Computed values

LAK gives RbY2TlSe4 in P-6m2 (+1% biaxial strain in the (11-20) plane) a calculated band gap E_g of 2.3 eV.
MS2 predicts that triclinic As4B2GaIn in P1 has a calculated band gap E_g of 0.5 eV.
PBEsol predicts that trigonal LuO9Sc2Y3 in P3m1 (cell parameters taken from La3LuSc2O9) has a calculated band gap E_g of 2.9 eV.
r2SCAN gives hexagonal CoFeSi in P63/mmc (cell parameters taken from FeCoGa) a calculated band gap E_g of 0.0 eV.
r²SCAN50 predicts that C6Br6 in P21/c (-0.75% biaxial strain in the (100) plane) has a calculated band gap E_g of 6.2 eV.
DD-r²SCANH gives SrCaSn2O6 in P4/mmm (on the lattice of BaCaSn2O6) a calculated band gap E_g of 4.1 eV.
r2SCAN predicts that orthorhombic AlIn4P3Sb2 in Imm2 (cell parameters taken from In4AlAs3Sb2) has a calculated band gap E_g of 0.2 eV.
HSE06 gives cubic caesium hexafluorosilicate (Cs2SiF6) in Fm-3m (-2% (111) biaxial strain) a calculated band gap E_g of 9.2 eV.
DD-r²SCANH gives triclinic C14H4S12 in P-1 a calculated band gap E_g of 2.7 eV.
v2-sregTM gives tetragonal Al5PdY in P4/mmm (+0.5% [100] uniaxial strain) a calculated band gap E_g of 0.0 eV.
HSE06 predicts that PbHg2ZnTe4 in R3m has a calculated band gap E_g of 0.0 eV.
GW (G₀W₀@PBE) predicts that monoclinic Ge3Se3SnTe in Pm has a calculated band gap E_g of 0.8 eV.
r2SCAN predicts that trigonal S2Se5TeZr4 in P3m1 has a calculated band gap E_g of 0.0 eV.
HSE06 predicts that Ba5BiPO2 in Cm has a calculated band gap E_g of 1.7 eV.
HSE06+D3 predicts that ScBi3Sb2Te9 in P3m1 (-0.5% uniaxial strain along [11-20]) has a calculated band gap E_g of 0.7 eV.
HSE06+D3(BJ) predicts that PSeCl in P21/m has a calculated band gap E_g of 1.0 eV.